First-principles data

O vacancy in the near-interface region of amorphous Al2O3 on (001)-oriented bixbyite In2O3, 2.5 Å into the bixbyite In2O3 from interface 2, total charge 0, reaction: the O vacancy + H2 → 2 H on its cations / HISS (remark: one path at one site in one model; not checked against measurements) / ETS − EIS 0.32 eV / reverse barrier 1.62 eV / total-energy change from initial to final state -1.30 eV
cubic Sc2O3, Al dopant on a Sc site, on the 8a site with 6 O neighbours at a mean 2.12 Å / DD-RSH-CAM (remark: the carriers may be the host's own; a charge may not be stable; a further charge may be stable) / maximum stable charge state 2 e
α-quartz SiO2(0001) slab terminated with 9.7 fluorine atoms per nm², etch step (*O)2SiF2 + HF(g) → (*O)SiF3 + *OH (HF breaking the Si-O back bond), 1.44 nm² cell / HSE06-D3(BJ)//r2SCAN+rVV10 with a CCSD(T) cluster correction (remark: r2SCAN+rVV10 missed its lab check on barriers) / activation energy from the adsorbed state 1.37 eV / transition state energy ETS referenced to the free reactants 1.13 eV / reverse barrier 1.10 eV
CoCp(CO)2 adsorbed on fluorinated monoclinic HfO2(001), with 7.6 bridging F per nm², coverage 0.95 per nm², intact / HSE06-D3//r2SCAN+rVV10 (remark: not checked against measurements; one of several forms of this termination; the surface is metastable, as it has a lower form) / adsorption energy E_ads (negative = exothermic) -0.94 eV
a-InGaZnO (In:Ga:Zn = 3:1:2), O atom (of a hydroxyl; neighbours In at 2.17 Å (which has 5 O), In at 2.29 Å (5 O), In at 2.38 Å (5 O); H at 0.972 Å; 0.97 Å from the defect) at an O vacancy holding two H (charge +2; as one H on metal and a hydroxyl; the missing O was bonded to 4 In; nearest metals In at 2.0 Å, In at 2.2 Å, In at 2.3 Å, In at 2.5 Å and Ga at 3.5 Å) / LAK on r2SCAN geometries (remark: such values missed their lab check; a learned potential made the glass; includes a lasting rearrangement of the glass) / electric quadrupole coupling constant C_Q of the O-17 nucleus -6.25 MHz / asymmetry parameter η of the electric field gradient tensor 0.31
elementary step Al(CH3)3* → Al(CH3)2* + CH3* on IrAl(110) with mixed Al/Ir termination / optB88-vdW//rev-vdW-DF2 (remark: the same calculation in rev-vdW-DF2 missed its lab check; the path may not begin at the reactant's pose; no saddle was found on the path) / maximum energy along the proposed reaction path, relative to the gas-phase reactant -1.77 eV
WOBr3* → WOBr2* + Br* on W(110) / harmonic transition-state theory on rev-vdW-DF2 (remark: this method missed its lab check on barriers; the barrier may be too low, as DFT didn't follow the whole path; the path may not begin at the reactant's pose; DFT didn't follow the whole path) / log10 of the reverse rate coefficient in s⁻¹ per surface site at 300 °C, for unit coverages of the reacting species 8.2
otherwise H-terminated Si0.5Ge0.5(001)-(2×1), band of the antisymmetric Si-H stretch of SiH3 bonded to Si (4 modes per cell) at the reacting site after the step Si2H6(g) → SiH3* + SiH3* (at the two atoms of one dimer (bare Si and bare Si)), 2.5 nm² cell / rev-vdW-DF2 (remark: not checked against measurements; the product may have lower forms) / out-of-plane IR intensity per cell 15 km/mol
outward diffusion of B at the Mo(110) surface, 1.8 B atoms/nm², from its most stable site up to 2.15 Å deep to that on the surface / rev-vdW-DF2 (remark: not checked against measurements) / overall activation energy (no ZPE) 0.44 eV / ZPE(TS) − ZPE(IS) -0.05 eV / preexponential factor A at 300 °C 1e+13 s⁻¹
SiH2F* → SiHF* + H* on Ru(0001) / harmonic transition-state theory on rev-vdW-DF2 (remark: this method missed its lab check on barriers; a bond is so stretched that an adsorbate may be little more than its pieces) / log10 of the reverse rate coefficient in s⁻¹ per surface site at 300 °C, for unit coverages of the reacting species 11.3
gaseous WH2Cl2, name: dichlorodihydridotungsten / ωB97M-V//ωB97X-D3(BJ) / energy of the relaxed cation relative to the cation at the neutral geometry -0.33 eV / energy of the relaxed anion relative to the anion at the neutral geometry -0.36 eV
F_O defect in a-In-Zn-O (In/Zn = 5/1), at an O site originally bonded to Zn at 1.87 Å, Zn at 1.91 Å, In at 2.03 Å, Fermi level at the conduction band minimum, against ½F2 and ½O2 / DFT (r2SCAN) (remark: a learned potential made the glass; not checked against measurements; one site in one model; in a larger cell the conduction band may take its electrons; includes a lasting rearrangement of the glass) / energy of formation for charge state -1 1.11 eV
cleavage of SiClCH2CHCH2* into CH2CHCH2* and SiCl* on δ-Ni2Si(100) terminated by Ni (axis convention b < a < c) / harmonic transition-state theory on optB88-vdW//rev-vdW-DF2 (remark: the same calculation in rev-vdW-DF2 missed its lab check on barriers; the surface itself rearranges) / log10(kf/s⁻¹) at 200 °C 5.9 / log10(kf/s⁻¹) at 300 °C 7.2 / log10(kf/s⁻¹) at 400 °C 8.1 / log10 of the reverse rate coefficient in s⁻¹ per surface site at 300 °C, for unit coverages of the reacting species 6.9
process SeHBr(g) + e⁻ → SeH(g) + Br⁺(g) + 2e⁻ / CCSD(T)//ωB97X-D3(BJ) (remark: not checked against measurements) / minimum energy thermochemically required for the reaction at 0 K 13.71 eV
rutile TiO2, B in an interstitial position / hybrid DFT (HSE06) (remark: this charge state isn't settled) / shortest B–O separation, defect charge +3 1.48 Å / shortest B–O separation, defect charge +2 1.48 Å
BN (F-43m), P on N's site, neutral / PBEsol (partly with r2SCAN force constants) + T-matrix (remark: not checked against measurements) / frequency of resonant phonon scattering 12 THz
CoAl (Pm-3m), free-standing (110) nanofilm (thickness 0.8 nm), 4 atomic layers, with 8.9 F atoms/nm² adsorbed in an ordered layer on the top face, 300 K, current along [1-10] / RPBE on rescaled PBEsol geometries (remark: not checked against measurements) / ballistic conductance per width G/W at -0.2 eV relative to the Fermi level 5.59 G₀/nm / ballistic conductance per width G/W at -0.1 eV relative to the Fermi level 5.11 G₀/nm / ballistic conductance per width G/W at +0.1 eV relative to the Fermi level 3.53 G₀/nm / ballistic conductance per width G/W at +0.2 eV relative to the Fermi level 2.96 G₀/nm
bare Cu(111), C atom (in C5H5; bonded to H and 2 C, and to Cu of the surface; one of 4 alike) of the adsorbed product of the step RuCp2 → Ru(C5H5)* + C5H5*, coverage 1.14 per nm² / PBEsol ΔSCF on r2SCAN+rVV10 geometries (remark: its lab check passed, but had no case like this; the product may have lower forms) / C 1s core-electron binding energy (CEBE) from EF on a scale anchored to one measured line 284.19 eV
oxygen interstitial close to the SiO2/Si3N4 interface, 2.4 Å into the amorphous Si3N4 from interface 1, bonded to 2 Si at charge 0, bonded to 2 Si at charge -2 / hybrid DFT (HSE06) (remark: one site in one model; this method missed its lab check) / Hubbard U of the defect level, U_eff, with q = -1 as the middle charge state -0.89 eV
vacancy-compensated Ga-doped Pca2₁ Hf0.5Zr0.5O2, Ga on 12.5% of cation sites and vacancies on 3.12% of O sites, stress-free, one quasi-random Hf14Zr14Ga4O62 cell, uniform polarization reversal with oxygen crossing the cation planes, through Pbcm / r2SCAN+rVV10 (remark: includes an atom's hop to another site) / saddle-point volume per cation site 32.49 Å³ / theoretical electronic band gap (at the transition state) 4.0 eV
InGaZnO4 (amorphous, low density, 4.75 g/cm³), Zn atom (bonded to 4 O; 3.81 Å from the defect) at interstitial H (charge -1; as H on metal; nearest metals Zn at 1.6 Å, In at 2.5 Å, Zn at 2.7 Å, Zn at 3.0 Å and In at 3.1 Å) / LAK on r2SCAN geometries (remark: such values missed their lab check; a learned potential made the glass; usually not the lowest form at this charge; includes a lasting rearrangement of the glass) / ⁶⁷Zn quadrupolar coupling constant C_Q -17.8 MHz
isolated F adatom on the bare TiN(100) surface / transition-state theory on rev-vdW-DF2 with r2SCAN+rVV10's prefactor (remark: the same calculation in r2SCAN+rVV10 missed its lab check on barriers) / site-to-site jump frequency per path along the easiest direction at 25 °C 0.023 s⁻¹ / site-to-site jump frequency per path along the easiest direction at 100 °C 17 s⁻¹ / site-to-site jump frequency per path along the easiest direction at 250 °C 30000 s⁻¹ / site-to-site jump frequency per path along the easiest direction at 400 °C 1.9e+06 s⁻¹
SrTiO3 crystallized in a perovskite lattice, (110) film clamped to the lattice of CaRuO3, space group Imm2, pseudocubic axes a ≤ b / DFT (PBEsol) (remark: the same calculation in PBEsol on the r2SCAN+rVV10 structure missed its lab check) / a-axis high-frequency permittivity ε∞ 6.26 / relative permittivity at optical frequencies for E ∥ b 6.26 / c-axis electronic dielectric constant 6.30
an O vacancy in amorphous In-Ga-Zn oxide (In:Ga:Zn = 1:1:2), mean over 3 sites with 1 Ga + 2 Zn around the O site, Fermi level at the conduction band minimum, against ½O2 / hybrid DFT (HSE06) (remark: a learned potential made the glass; not checked against measurements) / energy of formation for charge state +2 3.66 eV
HF2⁻-mediated Si–Ge bond scission in the SiGe model cluster SiH2(OH)-GeH3 in water, 3 further explicit waters, etchant at 1 mol/L, associative path / ωB97M-V/SMD//B3LYP-D4 (remark: this method missed its lab check) / E_elec(RC) rel. to isolated reactants -41.5 kJ/mol / ΔE_elec of TS1 (Si–F formation, 2 H transfers) vs. separated reactants 0.7 kJ/mol / first-intermediate (adduct) electronic energy relative to the free reactants -30.1 kJ/mol / electronic energy ΔE of the second TS (rupture of the Si–Ge bond) measured from the separated reactants -14.8 kJ/mol / INT2 electronic energy relative to infinitely separated reactants (bond broken, new substituent on the central atom) -29.2 kJ/mol / relative electronic energy of TS3 (H transfer, separated reactants set to zero) 2.3 kJ/mol
wet-etch reaction in which aqueous OH⁻ breaks the Si-Si bond of silicon modeled as a Si(OH)2F-SiH3 cluster, 3 further explicit waters, etchant at 1 mol/L, associative path / PBE0-D3(BJ)/SMD//B3LYP-D4 (remark: this method missed its lab check) / Gibbs free energy change from the separated reactants to the product complex at 25 °C -116.7 kJ/mol
gaseous MoCl2I, name: dichloroiodomolybdenum / CCSD(T)//ωB97X-D3(BJ) (remark: not checked against measurements) / vertical IP 8.72 eV / adiabatic ionization energy (AIE) 8.64 eV / adiabatic electron affinity EA_ad 2.66 eV
Zn substituting for one Si atom at a depth of 0.4 Å in Sc-terminated ScSi(010), axes c < a < b / RPBE on rescaled rev-vdW-DF2 geometries (remark: the same calculation in rev-vdW-DF2 missed its lab check on pure metals; reference state: run without spin, though it may be magnetic) / segregation energy relative to the equivalent site 5.4 Å below the surface (negative if this site is favored) -0.28 eV
diffusion of the Sc vacancy in bulk L12 Al3Sc / DFT (PBEsol) (remark: not checked against measurements) / migration energy 3.52 eV
rearranged form of bare β-Si3N4(0001), recoil ejection of N from the surface, kick along the outward normal to the N atom, which has 3 N-Si bonds to the surface and lies 0.46 Å below the highest atom, 1.50 nm² cell at 0 K, one trajectory after a recoil of 11.79 eV / r2SCAN molecular dynamics / height of the N atom above its initial position at 67.49 fs 3.54 Å
diamond-cubic Ge (Fd-3m), B on Ge's site next to P on Ge's site, in its lowest form at each charge / DFT (r2SCAN) / relaxation volume of the defect with charge 0 -27.4 Å³ / strain derivative of the formation energy in charge state 0 under tensile biaxial strain in the (001) plane 160 meV/% / lowest slope of formation energy vs. tensile strain among defect orientations, uniaxial stress along [110], charge 0 76 meV/% / highest slope of formation energy vs. tensile strain among defect orientations, uniaxial stress along [110], charge 0 81 meV/%
gas-phase dissociation InMe2(NEtMe) → InMe(NEtMe) + CH3 / B2GP-PLYP-D3(BJ)//ωB97X-D3(BJ) (remark: not checked against measurements) / ΔE_diss(0 K) 2.64 eV